Formula & Symmetry & Functional & Debye temperature derived from elastic moduli [K] \\
\hline
Nb2GaP & #166 & DFT-PBEsol & 390.0 \\
Sr2TeH2 & #139 & DFT-PBEsol & 269.2 \\
YTeF & #186 & PBEsol+D3(BJ) & 232.4 \\
Zn2Hf2SO5 & #1 & MACE-MPA-0 (machine-learned potential) & 394.6 \\
HgPbSn2Te4 & P2/m & DFT-PBEsol & 145.2 \\
CsCd2BO3Cl2 & #155 & DFT (LDA) & 172.0 \\
CaNiC2 & #38 & DFT-r2SCAN & 628.2 \\
CdHfN2 & #156 & DFT-PBEsol & 352.8 \\
YZrTaO6 & #102 & DFT-PBEsol & 515.8 \\
TlGaCl2F4 & #12 & PET-MAD-S 1.6 (machine-learned potential) & 271.4 \\
In3As2Sb & #31 & DFT-PBEsol & 220.6 \\
ordered Sc0.5In0.5N & #65 & DFT-r2SCAN & 626.7 \\
ordered Ba0.25Sr0.5Ca0.25O & #123 & rigid-ion Morse (force field) & 361.9 \\
MgCd6Se6Te & #160 & DFT-PBEsol & 182.2 \\
Sc2SnN3 & #71 & DFT-HSE06 & 604.1 \\
Rb2KTeH & P4/mmm & DFT-PBEsol & 185.6 \\